First-principles data

formula; symmetry; case; theory; remark; result
Si; -; Hf interstitial, charge +2, spin 1, about C3v symmetry, nucleus: Si with 4 Si at 2.35 to 2.36 Å, 4.53 Å from the atom with the most spin, mean of 6 alike; PBEsol on HSE06 geometries; the ground state is unsure; local spin population from Voronoi analysis 0.011 electrons
4H-SiC; -; pair made of a Si-on-C antisite and a C vacancy defect, 4H polytype, charge +1, spin 1/2, on the quasi-cubic site of C and the quasi-cubic site of C, about C1 symmetry, nucleus: Si with 4 Si at 2.16 to 2.21 Å, part of the defect, 3.5 Å from the atom with the most spin; DFT-HSE06; -; "local spin population from Voronoi analysis 0.020 electrons; local s-channel spin population (PAW-sphere projection) 0.001 electrons; site-projected net spin of p character (PAW sphere) 0.012 electrons"
monoclinic HfO2; P21/c, No. 14; O vacancy defect, charge -1, spin 1/2, on the O site with 4 Hf at a mean 2.20 Å, about C1 symmetry, nucleus: Hf with 6 O at 2.05 to 2.25 Å, 3.39 Å from the atom with the most spin; r2SCAN on HSE06 geometries; -; local spin population from Voronoi analysis 0.079 electrons